When O4ThTi (space group I4_1/amd) is calculated with the RPA on formation and cohesion (on r2SCAN's orbitals) (remark: from hcp Ti), the formation energy from exact exchange plus RPA correlation (EXX+RPA) is -3.56 eV per atom. We ran HSE on MgInBr3 (space group P63/mmc) and found that its calculated bandgap is 4.1 eV. We ran r2SCAN+rVV10 on O4Sb2Zn (space group P4_2/mbc) and found that its total magnetic moment per atom is 0.0 Bohr magnetons per atom. We ran the bands' velocities (r2SCAN, with PBEsol's spin-orbit correction) on Sn5Te6 (space group R-3m) and found that its ħω_p (r²SCAN) is 2.43 eV. When Ga2Pb2S5 (space group Pna2_1) is calculated with r²SCAN, the ΔHf is -0.8 eV per atom. When SrGa2Sb2 (space group P2/m) is calculated with HSE, the calculated lowest direct bandgap is 0.60 eV. We ran r²SCAN on BeGeLu (space group P-6m2) and found that its root mean square Fermi velocity is 7.03 10⁵ m/s, its ħω_p,a is 4.95 eV, its ωp (E ∥ b) is 4.95 eV and its c-axis plasma frequency is 5.00 eV. We ran r2SCAN0, of the electrons alone, at long wavelengths on cristobalite-like BO4P and found that its birefringence is 0.005 and its real part of the refractive index is 1.556. Experiment gives BO4P (I-4) a size of the birefringence of 0.0056 (at 589 nm) and a refractive index of 1.597 (high-cristobalite type, at 589 nm, mean index).